{"formula": "Rh₂IrP₃I₅Cl", "sg": "Cm", "xc": "HSE06+D3(BJ)", "alloy formation enthalpy from the P31m parent compounds Rh₃P₃I₅Cl and Ir₃P₃I₅Cl [meV atom⁻¹]": -1.639}